Simulation summary

- reaction Ir(EtCp)(chd)* → Ir(cyclo[CH2CHCHCHCHCH])(EtCp)* + H* on Ir(111) precovered with 1.2 (EtCp) per nm², 1.61 nm² cell, chd: 1,3-cyclohexadiene: harmonic transition-state theory on RPBE//rev-vdW-DF2 (remark: any barrier to entering the layer is left out; may be too fast, as any rise to the separated fragments isn't counted) log10 of the reaction probability per collision from the gas (300 °C, if the layer doesn't block it) -15.0